Simulation summary

When a Ga atom (bonded to 4 O at 1.82 to 1.93 Å) in non-crystalline In–Ga–Zn oxide with [In]:[Ga]:[Zn] = 2:2:1 (non-defective cell, melt-quench realization 2) is calculated with HSE06 on r2SCAN geometries (remark: such values missed their lab check; a learned potential made the glass), the quadrupole coupling C_Q of ⁷¹Ga is -17.9 MHz.
When a surface Ni atom (bonded to 4 Si, and to C of the adsorbate; 0.2 Å above the adsorbate-free surface's top heavy atom) beside reacted Cr(CO)6 (split into C5CrO5 (on Ni and Si) and CO (on Ni)) on bare (010) surface of NiSi (space group Pnma, b < a and b < c) (adsorbed at a surface density of 0.89 × 10¹⁴ per cm²) is calculated with r2SCAN ΔSCF on r2SCAN+rVV10 geometries (remark: its lab check passed, but had no case like this; the thin slab distorts; the surface is metastable, as it has a lower form; its calibration, in a metal, may not carry over; other products may be lower), the core-level Ni 2p3/2 binding energy (from the Fermi level, calibrated to one measured line) is 853.75 eV.
When orthorhombic Y<sub>2</sub>Al [No. 62] (r2SCAN-optimized geometry with lattice parameters b < a < c) is calculated with r2SCAN + Boltzmann transport with a constant relaxation time (remark: this method missed its lab check on Hall coefficients for a constant mean free path), the ordinary weak-field Hall coefficient at 295 K (negative if electron-like) (field along a) is 0.367 ×10⁻¹⁰ m³/C, the ordinary weak-field Hall coefficient at 295 K (negative if electron-like) (field along b) is 1.80 ×10⁻¹⁰ m³/C, the ordinary weak-field Hall coefficient at 295 K (negative if electron-like) (field along c) is -9.62 ×10⁻¹⁰ m³/C and the ordinary weak-field Hall coefficient at 295 K (negative if electron-like) (averaged over directions) is -2.49 ×10⁻¹⁰ m³/C.
We ran PBE0-D3(BJ) on gaseous Y(iBu)3 and found that its shortest Y-C distance (centre to ligand) is 2.342 Å, its longest Y-C distance (centre to ligand) is 2.353 Å, its intrinsic atomic orbital charge on the central Y is 1.16 e and its Bader charge on the central Y is 1.95 e.
When the etch step (*Si)2(*SiCl)Si• + IF5(g) → (*Si)2(*SiCl)SiF + IF4(g) (the dangling bond taking F from IF5) on silicon (100)-(2×1) with a single chlorine on each dimer atom (1.18 nm^2 surface supercell) is calculated with HSE06-D3(BJ)//r2SCAN+rVV10 with a CCSD(T) cluster correction (remark: this method missed its lab check on barriers; semilocal DFT tends to lower or remove radicals' barriers), the activation barrier (from the adsorbed state) is 0.54 eV and the transition-state energy (relative to the separated reactants) is 0.28 eV.
When L12 LaTl<sub>3</sub> (relaxed using the r2SCAN functional) is calculated with DFT-HSE06, the product ρλ of resistivity and mean free path (constant mean free path) is 13.4 ×10⁻¹⁶ Ω m².
We ran optB88-vdW//r2SCAN+rVV10 on the reaction [C6H17N2Si]* + Mo(PhEt)2 → [C6H17N2Si]Mo(PhEt)* + PhEt (Mo(PhEt)2 = bis(ethylbenzene)molybdenum) at a full inhibitor layer of bis(dimethylamino)dimethylsilane (bound by SiMe2(NMe2)2 → SiC6H17N2* + ½ H2; 2.0 per nm²) on bare Mo(110) slab (simulation cell cross-section 1.54 nm²) (remark: not checked against measurements; a structure isn't fully relaxed) and found that its reaction energy (from the separated reactants to the separated products) is 2.27 eV.
When gaseous SeH(NEtMe)⁻ (doublet, in loosely held pieces, anion of: (ethylmethylamido)hydridoselenium) is calculated with ωB97X-D3(BJ), the Hirshfeld charge on the Se atom is -0.76 e and the Hirshfeld spin population on the Se atom is 0.02.